| formula | symmetry | functional | result |
|---|---|---|---|
| magnesium thioindate (MgIn2S4) | P4_122 | r²SCAN | In 5s orbital occupancy per atom 0.9; occupied In 5s band centre relative to the VBM -5.99 eV; In 5p orbital occupancy per atom 1.5; S 3p orbital occupancy per atom 4.9; occupied S 3p band centre relative to the VBM -1.88 eV |
| Y2Ni3Si5 | Ibam | r²SCAN | Y 4d orbital occupancy per atom 2.4; barycentre of the filled part of the Y 4d band referenced to the Fermi energy -3.30 eV; Ni 3d orbital occupancy per atom 8.9; barycentre of the filled part of the Ni 3d band referenced to the Fermi energy -2.84 eV; Si 3p orbital occupancy per atom 2.9; barycentre of the filled part of the Si 3p band referenced to the Fermi energy -4.29 eV |
| MgPdTeO6 | P-31c | r²SCAN | Pd 4d orbital occupancy per atom 7.8; occupied Pd 4d band centre relative to the VBM -3.81 eV; Te 5s orbital occupancy per atom 0.7; occupied Te 5s band centre relative to the VBM -9.69 eV; Te 5p orbital occupancy per atom 1.2; occupied Te 5p band centre relative to the VBM -5.77 eV |
| C12H12N2O7 | P21212 | r2SCAN+rVV10 | N 2p orbital occupancy per atom 3.6; occupied N 2p band centre relative to the VBM -6.73 eV |
| Sb3Te2Se2 | C2/m | r2SCAN+rVV10 | Sb 5s orbital occupancy per atom 1.9; barycentre of the filled part of the Sb 5s band referenced to the Fermi energy -9.36 eV; Sb 5p orbital occupancy per atom 2.7; Te 5s orbital occupancy per atom 1.9; barycentre of the filled part of the Te 5s band referenced to the Fermi energy -11.85 eV; Te 5p orbital occupancy per atom 4.2 |
| ordered Na0.5Li0.5H | R-3m | r²SCAN | H 1s orbital occupancy per atom 1.6; occupied H 1s band centre relative to the VBM -1.17 eV |
| LaGdS2 | R-3m | r²SCAN | S 3p orbital occupancy per atom 4.5; barycentre of the filled part of the S 3p band referenced to the Fermi energy -4.93 eV |
| Cs2RbLaF6 | P2_1/c | r²SCAN | La 4f orbital occupancy per atom 0.2; occupied La 4f band centre relative to the VBM -0.43 eV; F 2p orbital occupancy per atom 5.7; occupied F 2p band centre relative to the VBM -0.60 eV |
| Na3Bi(AsO4)(BO3) | P2_1/m | r²SCAN | Bi 6s orbital occupancy per atom 1.8; occupied Bi 6s band centre relative to the VBM -8.02 eV; Bi 6p orbital occupancy per atom 1.3; occupied Bi 6p band centre relative to the VBM -3.76 eV; B 2p orbital occupancy per atom 1.1; occupied B 2p band centre relative to the VBM -3.75 eV |
| Ba2Pd4GeAs3 | P-4m2 | r²SCAN | Ba 5p orbital occupancy per atom 6.0; barycentre of the filled part of the Ba 5p band referenced to the Fermi energy -13.18 eV; Pd 4d orbital occupancy per atom 9.3; barycentre of the filled part of the Pd 4d band referenced to the Fermi energy -3.20 eV; Ge 4s orbital occupancy per atom 1.6; barycentre of the filled part of the Ge 4s band referenced to the Fermi energy -8.21 eV |
| SrRhZnIn | R3m | r²SCAN | In 5p orbital occupancy per atom 2.5; barycentre of the filled part of the In 5p band referenced to the Fermi energy -2.29 eV |
| CaSc(BO3)2 | R-3 | r²SCAN | Sc 3d orbital occupancy per atom 1.1; barycentre of the filled part of the Sc 3d band referenced to the Fermi energy -3.03 eV; B 2p orbital occupancy per atom 1.0; barycentre of the filled part of the B 2p band referenced to the Fermi energy -4.17 eV; O 2p orbital occupancy per atom 4.9; barycentre of the filled part of the O 2p band referenced to the Fermi energy -2.55 eV |
| Sb2Te | Cmcm | r2SCAN+rVV10 | Sb 5s orbital occupancy per atom 1.8; barycentre of the filled part of the Sb 5s band referenced to the Fermi energy -9.17 eV; Sb 5p orbital occupancy per atom 3.1; barycentre of the filled part of the Sb 5p band referenced to the Fermi energy -3.29 eV; Te 5s orbital occupancy per atom 1.9; barycentre of the filled part of the Te 5s band referenced to the Fermi energy -11.56 eV |
| CrGa2Sb2 | Ibam | r²SCAN | Cr 3d orbital occupancy per atom 5.2; barycentre of the filled part of the Cr 3d band referenced to the Fermi energy -1.99 eV; Ga 4s orbital occupancy per atom 1.3; barycentre of the filled part of the Ga 4s band referenced to the Fermi energy -6.31 eV; Ga 4p orbital occupancy per atom 2.0; Sb 5s orbital occupancy per atom 1.5 |
| CaNiIn2 | Cmcm | r²SCAN | Ni 3d orbital occupancy per atom 9.0; barycentre of the filled part of the Ni 3d band referenced to the Fermi energy -1.53 eV; In 5s orbital occupancy per atom 1.3; barycentre of the filled part of the In 5s band referenced to the Fermi energy -5.72 eV; In 5p orbital occupancy per atom 2.5; barycentre of the filled part of the In 5p band referenced to the Fermi energy -2.70 eV |
| Mg2Rh4GaSn | P4/mmm | r²SCAN | Sn 5s orbital occupancy per atom 1.3; barycentre of the filled part of the Sn 5s band referenced to the Fermi energy -8.70 eV; Sn 5p orbital occupancy per atom 2.8; barycentre of the filled part of the Sn 5p band referenced to the Fermi energy -4.25 eV |
| BaNiGa | P2_13 | r²SCAN | Ba 5p orbital occupancy per atom 5.9; barycentre of the filled part of the Ba 5p band referenced to the Fermi energy -13.72 eV; Ni 3d orbital occupancy per atom 9.0; barycentre of the filled part of the Ni 3d band referenced to the Fermi energy -1.56 eV; Ga 4s orbital occupancy per atom 1.5; barycentre of the filled part of the Ga 4s band referenced to the Fermi energy -6.15 eV |
| ZrTi2Fe3 | P4/mmm | r²SCAN | Zr 4d orbital occupancy per atom 3.2; barycentre of the filled part of the Zr 4d band referenced to the Fermi energy -2.19 eV; Ti 3d orbital occupancy per atom 2.9; barycentre of the filled part of the Ti 3d band referenced to the Fermi energy -1.82 eV; Fe 3d orbital occupancy per atom 6.9; barycentre of the filled part of the Fe 3d band referenced to the Fermi energy -2.01 eV |
| Ba7Fe(BO3)6 | R-3 | r2SCAN+U | O 2p orbital occupancy per atom 5.1; barycentre of the filled part of the O 2p band referenced to the Fermi energy -2.39 eV |
| La2Ni4Zn5 | Fmmm | r²SCAN | La 5d orbital occupancy per atom 2.8; barycentre of the filled part of the La 5d band referenced to the Fermi energy -2.30 eV; La 4f orbital occupancy per atom 0.2; barycentre of the filled part of the La 4f band referenced to the Fermi energy -1.63 eV; Ni 3d orbital occupancy per atom 9.0; barycentre of the filled part of the Ni 3d band referenced to the Fermi energy -1.57 eV |
| Sc3CoGa3 | C2/m | r²SCAN | Sc 3d orbital occupancy per atom 1.7; barycentre of the filled part of the Sc 3d band referenced to the Fermi energy -1.54 eV; Co 3d orbital occupancy per atom 7.8; barycentre of the filled part of the Co 3d band referenced to the Fermi energy -1.87 eV; Ga 4s orbital occupancy per atom 1.2; barycentre of the filled part of the Ga 4s band referenced to the Fermi energy -6.55 eV |
| LaCu2Al | P6_3/mmc | r²SCAN | Al 3p orbital occupancy per atom 2.7; barycentre of the filled part of the Al 3p band referenced to the Fermi energy -2.52 eV |
| Cd5(BO3)3F | Cm | r²SCAN | Cd 4d orbital occupancy per atom 9.9; occupied Cd 4d band centre relative to the VBM -6.38 eV; B 2p orbital occupancy per atom 1.0; occupied B 2p band centre relative to the VBM -4.44 eV; O 2p orbital occupancy per atom 5.1; occupied O 2p band centre relative to the VBM -2.83 eV |
| Ca2Cu3ZnSn4 | P-4m2 | r²SCAN | Sn 5p orbital occupancy per atom 3.5; barycentre of the filled part of the Sn 5p band referenced to the Fermi energy -2.83 eV |
| Sc6AuGa5 | Cmmm | r²SCAN | Ga 4p orbital occupancy per atom 2.5; barycentre of the filled part of the Ga 4p band referenced to the Fermi energy -2.66 eV |
| CaSc5Se6 | C2/m | r²SCAN | Sc 3d orbital occupancy per atom 2.0; barycentre of the filled part of the Sc 3d band referenced to the Fermi energy -3.20 eV; Se 4p orbital occupancy per atom 4.9; barycentre of the filled part of the Se 4p band referenced to the Fermi energy -5.14 eV |
| C18H20Ag2N8 | P-1 | r2SCAN+rVV10 | H 1s orbital occupancy per atom 0.6; occupied H 1s band centre relative to the VBM -5.68 eV |
| Sr3Pt4Sb4 | Immm | r2SCAN+rVV10 | Pt 5d orbital occupancy per atom 9.2; barycentre of the filled part of the Pt 5d band referenced to the Fermi energy -3.38 eV; Sb 5s orbital occupancy per atom 1.7; barycentre of the filled part of the Sb 5s band referenced to the Fermi energy -9.81 eV; Sb 5p orbital occupancy per atom 3.8; barycentre of the filled part of the Sb 5p band referenced to the Fermi energy -3.52 eV |
| Pd3Au2Zn2 | R-3m | r²SCAN | Pd 4d orbital occupancy per atom 9.6; barycentre of the filled part of the Pd 4d band referenced to the Fermi energy -2.90 eV; Au 5d orbital occupancy per atom 9.8; barycentre of the filled part of the Au 5d band referenced to the Fermi energy -4.13 eV; Zn 3d orbital occupancy per atom 10; barycentre of the filled part of the Zn 3d band referenced to the Fermi energy -7.30 eV |
| Y2RuZn | Fm-3m | r²SCAN | Y 4d orbital occupancy per atom 2.3; barycentre of the filled part of the Y 4d band referenced to the Fermi energy -1.87 eV; Ru 4d orbital occupancy per atom 7.6; barycentre of the filled part of the Ru 4d band referenced to the Fermi energy -1.70 eV; Zn 3d orbital occupancy per atom 9.9; barycentre of the filled part of the Zn 3d band referenced to the Fermi energy -7.40 eV |
| HfZrZn2In | Amm2 | r²SCAN | In 5s orbital occupancy per atom 1.1; barycentre of the filled part of the In 5s band referenced to the Fermi energy -6.18 eV; In 5p orbital occupancy per atom 2.7; barycentre of the filled part of the In 5p band referenced to the Fermi energy -2.72 eV |
| Cs2YNpO6 | R-3m | r²SCAN | Np 5f orbital occupancy per atom 3.5; occupied Np 5f band centre relative to the VBM -2.29 eV; O 2p orbital occupancy per atom 4.7; occupied O 2p band centre relative to the VBM -2.10 eV |